Simulation summary

- clean Co(0001) surface, O atom (in CO; bonded to C) of reacted COS (split into CO (on Co) and S (on Co)), coverage 1.19 × 10¹⁴ cm⁻²: r2SCAN+rVV10 (remark: other products may be lower) length of the O–C bond 1.18 Å, z coordinate relative to the highest non-hydrogen atom of the slab without adsorbate 2.6 Å